Simulation summary

A surface Ru atom (bonded to 9 Ru, and to Br and Hf of the adsorbate; 1.2 Å below the adsorbate-free surface's top heavy atom; one of 2 alike) beside intact adsorbed HfBr4 on (0001) face of ruthenium with 25% of its hcp hollows filled by oxygen in a 2×2 superstructure (coverage 0.99 per nm²) was studied in PBEsol ΔSCF on r2SCAN+rVV10 geometries (remark: its lab check passed, but had no case like this; partly dissociated, with a bond stretched by over 18%; a bond of the surface opens), where its Ru 3d5/2 XPS peak position on a Fermi-referenced binding-energy scale calibrated with one measured line equals 279.80 eV and its Ru 3d5/2 relative binding energy (substrate line set to zero) equals -0.19 eV.